Computed values

At the PBE level, Ir2Pd (I4/mmm) (-1.5% uniaxial strain along [001]) shows a lattice constant a of 2.768 Å, a unit-cell parameter c of 11.51 Å, a ρ of 18.48 g/cm3, an average nearest-neighbor distance of 2.692 Å, a d_min(Ir–first shell) of 2.654 Å and a first-shell Ir bond distance (max.) of 2.786 Å.
At the rev-vdW-DF2 level, ordered GeS₀.₂₅Se₀.₇₅ (No. 6) (at 2 gigapascals) shows a lattice constant a of 4.234 Å, a b of 3.825 Å, a unit-cell parameter c of 10.69 Å, a ρ of 5.365 g/cm3, an average nearest-neighbor distance of 2.531 Å and a d_min(Ge–first shell) of 2.423 Å.
At the PBE+D3(BJ) level, ordered GaSe₀.₇₅S₀.₂₅ (No. 156) shows a lattice constant a of 3.728 Å, a unit-cell parameter c of 15.73 Å, a ρ of 4.806 g/cm3 and an average nearest-neighbor distance of 2.436 Å.
At the PBEsol level, the lanthanum cobalt oxide La₂CoO₄ (No. 139) (-1.2% (001) biaxial strain) shows a lattice constant a of 3.721 Å, a unit-cell parameter c of 12.81 Å, a ρ of 7.507 g/cm3, an average nearest-neighbor distance of 2.125 Å, a d_min(O–first shell) of 1.860 Å and a first-shell O bond distance (max.) of 2.369 Å.